Simulation summary

MS-PBEl run on Pt3Au8 (C2/m) finished: average DOS within approximately ±0.4 eV of the Fermi level = 0.406 states/eV per atom
SCAN run on Ag6HfMg3Ti2 (Cmmm, no. 65), uniaxially strained by +2% along [100] finished: average DOS within approximately ±0.4 eV of the Fermi level = 0.568 states/eV per atom, spin polarisation near the Fermi level = 17.07 %, largest atomic spin magnetic moment = 1.000 μB
OFR2 run on C3GaHf4 (P63/mmc, no. 194) finished: average DOS within approximately ±0.4 eV of the Fermi level = 0.206 states/eV per atom
PBEsol run on CoFe2Pd8 (C2/m, no. 12), constrained to the Fe2CoNi8 lattice finished: average DOS within approximately ±0.4 eV of the Fermi level = 0.850 states/eV per atom, spin polarisation near the Fermi level = -6.03 %, largest atomic spin magnetic moment = 2.623 μB
HSE06 run on Cr2TaNbC4 (Cmmm) finished: average DOS within approximately ±0.4 eV of the Fermi level = 0.136 states/eV per atom, spin polarisation near the Fermi level = 1.66 %, largest atomic spin magnetic moment = 2.553 μB
TPSS run on AuCo5Sn6 (P-3m1, no. 164) finished: average DOS within approximately ±0.4 eV of the Fermi level = 0.681 states/eV per atom, spin polarisation near the Fermi level = -28.10 %, largest atomic spin magnetic moment = 1.023 μB
PBEsol run on Nb2ScSi2Ti (Ima2, no. 46) finished: average DOS within approximately ±0.4 eV of the Fermi level = 0.721 states/eV per atom
r2SCAN run on PtCd15 (P-6m2) finished: average DOS within approximately ±0.4 eV of the Fermi level = 0.239 states/eV per atom
HSE06 run on AlNi12P3 (P4/mmm, no. 123), under an applied pressure of 6 GPa finished: average DOS within approximately ±0.4 eV of the Fermi level = 0.385 states/eV per atom
BEEF-vdW run on OV (I-4m2, no. 119) (remark: doubtful: the average over energy may be far from the value at the Fermi level itself, and can even change the other way) finished: average DOS within approximately ±0.4 eV of the Fermi level = 0.502 states/eV per atom
WC run on As3Mg2Ni10P (C2, no. 5), (010) in-plane biaxial strain of +1.5% finished: average DOS within approximately ±0.4 eV of the Fermi level = 0.644 states/eV per atom
vdW-DF run on Zr2W3TiC6 (P4mm), +2% biaxial strain in the (100) plane finished: average DOS within approximately ±0.4 eV of the Fermi level = 0.390 states/eV per atom
r2SCAN run on weberite-type Ag2O7Te2, (001) in-plane biaxial strain of +1.5% (remark: doubtful: the average over energy may be far from the value at the Fermi level itself, and can even change the other way) finished: average DOS within approximately ±0.4 eV of the Fermi level = 0.295 states/eV per atom
vdW-DF-cx run on Au7CuPd (P-31m, no. 162) finished: average DOS within approximately ±0.4 eV of the Fermi level = 0.342 states/eV per atom
PBEsol run on Nb6Pt7 (R-3m, no. 166) finished: average DOS within approximately ±0.4 eV of the Fermi level = 0.854 states/eV per atom
SCAN+rVV10 run on CoFe2Mn3 (P2/m, no. 10), -1.5% biaxial strain parallel to (010), zero out-of-plane strain finished: average DOS within approximately ±0.4 eV of the Fermi level = 1.056 states/eV per atom, largest atomic spin magnetic moment = 2.115 μB